500 °C-grown InAs + 47% GaAs alloy (anion share 1, Be dopant at 10^19.3 atoms/cm³) by r²SCAN -> log₁₀ of the hole density in cm⁻³ 19.30, log10 of the compensating charge density in cm⁻³ 15.55, log₁₀ solid solubility (cm⁻³) 18.53, solute supersaturation Δμ 0.215 eV
Al2Be3Co (Pmna) by r²SCAN -> net magnetic moment μ 0.00 Bohr magnetons per atom
PdLi2Cl6 (P-1) by r²SCAN+rVV10 -> ΔH_f -1.29 eV/atom
Pt3Pd4Ni2V (Pm) by r²SCAN -> ΔH_f -0.19 eV/atom
Ce2Os2I (P-6m2) by r²SCAN (remark: the magnetic order is undecided) -> largest local moment 1.06 μB, magnetization 0.25 T, modulus of the electron spin polarization P(E_F) 17 %, lowest energy among non-FM spin configurations, referenced to FM 1.2 meV per magnetic atom
ZnCuS2 (P-4m2) by a calculation of the electrons' pair interaction (RPA screening on LDA's bands, with Morel-Anderson retardation) -> effective Coulomb repulsion μ* at a phonon energy scale of 25 meV 0.11
Pb2TeO5 (C2/c), Tl on Pb's site by the study of a defect (r²SCAN, against HSE06's band edges, with one trapped carrier's self-interaction removed) -> defect formation enthalpy at mid-gap E_F under the growth conditions most favourable to the defect 0.34 eV, peak position of the acceptor luminescence band 1.31 eV, classical carrier capture barrier ΔE_b 0.50 eV
AgOF (P21/c) by r²SCAN+D4 -> net magnetic moment μ 0.00 Bohr magnetons per atom